Crystal & Symmetry & Case & Functional & Result \\
\hline
Sc$_2$WC$_3$ & C2/m & - & r2SCAN meta-GGA & crystal density 7.47 g/cm3; decomposition energy (negative if stable) 4 meV per atom; cohesive energy 7.03 eV per atom; N(E$_F$) 0.14 per eV per atom \\
Lu$_2$FeCo$_3$ & P4$_3$32 & - & r2SCAN, Reuss's bound at 300 K & B$_R$ (300 K, r2SCAN) 119.4 GPa \\
GeSi$_2$ & P-3m1 & - & perturbation theory for phonon-assisted absorption (PBEsol, moved to HSE06's band edges) & coefficient of phonon-mediated optical absorption at photon energies slightly above the gap 71.0 per cm; 10 K absorption coefficient for phonon-assisted transitions at hν − E$_g$ = 0.2 eV 29.2 per cm \\
Cu$_3$Co$_2$GaO$_6$ & P6$_3$/mcm & - & r2SCAN+U & net magnetization 0.00 μB per atom \\
IrPTe & Pca2$_1$ & temperature: 300 & DFT (PBEsol) & κ$_{lat}$,c (300 K, BTE, PBEsol) 36.92 W/mK \\
wurtzite AlAs & - & carriers: holes & PBEsol, with HSE06's band energies & full-matrix-element hole mobility along the axis where it is largest 310 cm² V⁻¹ s⁻¹; basal-plane hole mobility (tetragonal, trigonal or hexagonal crystal) 310 cm² V⁻¹ s⁻¹; μ$_h$ along c (tetragonal, trigonal or hexagonal) 130 cm² V⁻¹ s⁻¹; weighted hole mobility μ(m*$_{DOS}$/m$_e$)^(3/2) 100 cm² V⁻¹ s⁻¹; momentum relaxation time τ$_m$ for holes 94 fs; magnitude of the Seebeck coefficient at a hole concentration of 10¹⁸ cm⁻³ in that model 370 μV K⁻¹ \\
LiZr$_3$N$_4$ & Pm-3m & - & r2SCAN meta-GGA & net magnetization 0.00 μB per atom \\
CuPt-ordered Ga$_2$AsP & R3m & - & phonons at Γ and the response to a field (r2SCAN) & DC dielectric constant specified in the AMSET settings 12.3; effective energy of the polar optical phonons 42 meV \\